Simulation summary

harmonic transition-state theory on RPBE//rev-vdW-DF2 run on the reaction C2H2* → 2 CH* on Rh(111) precovered with 15.9 Zn per nm², 1.01 nm² cell (remark: the saddle has no imaginary mode on a rigid slab) finished: log10 of the forward rate constant in s⁻¹ (200 °C) = -12.1, log10 of the forward rate constant in s⁻¹ (300 °C) = -7.7, log10 of the forward rate constant in s⁻¹ (400 °C) = -4.7, log10 of the backward rate constant in s⁻¹ (300 °C, per site at unit coverages) = 9.9, log10 of the reaction probability per collision from the gas (300 °C) = -25.0
harmonic transition-state theory on rev-vdW-DF2 run on the reaction Mo(cyclo[C(CHCH3)CHCHCHCHCH])* → Mo* + cyclo[C(CHCH3)CHCHCHCHCH]* on Mo(111) (remark: this method missed its lab check on barriers; a much lower path may exist; an earlier saddle may be higher; no saddle, and the path may rise further) finished: log10 of the forward rate constant in s⁻¹ (200 °C) = 1.5, log10 of the forward rate constant in s⁻¹ (300 °C) = 3.4, log10 of the forward rate constant in s⁻¹ (400 °C) = 4.8, log10 of the backward rate constant in s⁻¹ (300 °C, per site at unit coverages) = 5.7
harmonic transition-state theory on RPBE//rev-vdW-DF2 run on elementary step SiH2OCH3* + * → SiHOCH3* + H* on TaSi2(10-12) with Si termination (remark: the surface itself rearranges) finished: log10 of the forward rate constant in s⁻¹ (200 °C) = 9.8, log10 of the forward rate constant in s⁻¹ (300 °C) = 10.4, log10 of the forward rate constant in s⁻¹ (400 °C) = 10.9, log10 of the backward rate constant in s⁻¹ (300 °C, per site at unit coverages) = 8.0
harmonic transition-state theory on r2SCAN+rVV10//rev-vdW-DF2 run on reaction Ru(tmm)(CO)3* → Ru(tmm)(CO)2* + CO* on Ru(0001) precovered with 3.1 tmm per nm², 1.59 nm² cell, tmm: trimethylenemethane (remark: the same calculation in rev-vdW-DF2 missed its lab check on clean surfaces' barriers; getting through the layer probably has a higher barrier; may be too fast, as any rise to the separated fragments isn't counted) finished: log10 of the forward rate constant in s⁻¹ (200 °C) = 4.9, log10 of the forward rate constant in s⁻¹ (300 °C) = 5.7, log10 of the forward rate constant in s⁻¹ (400 °C) = 6.3, log10 of the reaction probability per collision from the gas (300 °C, if the layer doesn't block it) = -6.7
harmonic transition-state theory on optB88-vdW//rev-vdW-DF2 run on the reaction Ta(CH3C(CH2)(CH3)N)* → Ta* + CH3C(CH2)(CH3)N* on Al-terminated Al3Ta(110) (remark: the same calculation in rev-vdW-DF2 missed its lab check on barriers; the surface itself rearranges) finished: log10 of the forward rate constant in s⁻¹ (200 °C) = -7.9, log10 of the forward rate constant in s⁻¹ (300 °C) = -4.3, log10 of the forward rate constant in s⁻¹ (400 °C) = -1.7, log10 of the backward rate constant in s⁻¹ (300 °C, per site at unit coverages) = 4.6
harmonic transition-state theory on RPBE//rev-vdW-DF2 run on reaction SiHF2* → SiF2* + H* on Ru/Si-terminated CsCl-type RuSi(110) finished: log10 of the forward rate constant in s⁻¹ (200 °C) = 8.6, log10 of the forward rate constant in s⁻¹ (300 °C) = 9.5, log10 of the forward rate constant in s⁻¹ (400 °C) = 10.1, log10 of the backward rate constant in s⁻¹ (300 °C, per site at unit coverages) = 10.5
harmonic transition-state theory on RPBE//rev-vdW-DF2 run on dissociation of adsorbed Mo(NH)(OH) into adsorbed Mo(OH)N and H on Mo/N-terminated β-Mo2N(001) finished: log10 of the forward rate constant in s⁻¹ (200 °C) = 1.6, log10 of the forward rate constant in s⁻¹ (300 °C) = 3.7, log10 of the forward rate constant in s⁻¹ (400 °C) = 5.1, log10 of the backward rate constant in s⁻¹ (300 °C, per site at unit coverages) = 3.9
harmonic transition-state theory on r2SCAN+rVV10//rev-vdW-DF2 run on the reaction IrO(hfac)* → IrO* + hfac* on Ir(111), hfac: hexafluoroacetylacetonate (remark: the same calculation in rev-vdW-DF2 missed its lab check on barriers) finished: log10 of the forward rate constant in s⁻¹ (200 °C) = 7.0, log10 of the forward rate constant in s⁻¹ (300 °C) = 8.3, log10 of the forward rate constant in s⁻¹ (400 °C) = 9.2, log10 of the backward rate constant in s⁻¹ (300 °C, per site at unit coverages) = 2.4
harmonic transition-state theory on rev-vdW-DF2 run on reaction Cu(hfac)(vtms)* → Cu(hfac)* + vtms* on Al-terminated θ-CuAl2(001) precovered with 15.9 Al per nm², 1.83 nm² cell, hfac: hexafluoroacetylacetonate, vtms: vinyltrimethylsilane, SiC5H12 (remark: this method missed its lab check on clean surfaces' barriers; the surface itself rearranges; a bond is so stretched that an adsorbate may be little more than its pieces; an adsorbed state may be short-lived; it may split as it lands; only an estimate, as no saddle converged; may be too fast, as any rise to the separated fragments isn't counted; further bonds break past the saddle) finished: log10 of the forward rate constant in s⁻¹ (200 °C) = 9.6, log10 of the forward rate constant in s⁻¹ (300 °C) = 10.2, log10 of the forward rate constant in s⁻¹ (400 °C) = 10.6
harmonic transition-state theory on rev-vdW-DF2 run on decomposition of chemisorbed or physisorbed SiClI to surface-bound SiCl and I on Co/Si-terminated CoSi(100) (remark: this method missed its lab check on barriers) finished: log10 of the forward rate constant in s⁻¹ (200 °C) = 10.2, log10 of the forward rate constant in s⁻¹ (300 °C) = 10.6, log10 of the forward rate constant in s⁻¹ (400 °C) = 10.8, log10 of the backward rate constant in s⁻¹ (300 °C, per site at unit coverages) = 11.0
harmonic transition-state theory on optB88-vdW//rev-vdW-DF2 run on the reaction AlHF* → AlH* + F* on Al/Rh-terminated RhAl(110) (remark: the same calculation in rev-vdW-DF2 missed its lab check on barriers; a bond is so stretched that an adsorbate may be little more than its pieces) finished: log10 of the forward rate constant in s⁻¹ (200 °C) = -1.0, log10 of the forward rate constant in s⁻¹ (300 °C) = 1.4, log10 of the forward rate constant in s⁻¹ (400 °C) = 3.0
harmonic transition-state theory on RPBE//rev-vdW-DF2 run on decomposition of chemisorbed or physisorbed CH2OH to surface-bound HCHO and H on Al/Sc-terminated Al3Sc(111) finished: log10 of the forward rate constant in s⁻¹ (200 °C) = 7.7, log10 of the forward rate constant in s⁻¹ (300 °C) = 8.5, log10 of the forward rate constant in s⁻¹ (400 °C) = 9.2, log10 of the backward rate constant in s⁻¹ (300 °C, per site at unit coverages) = 0.0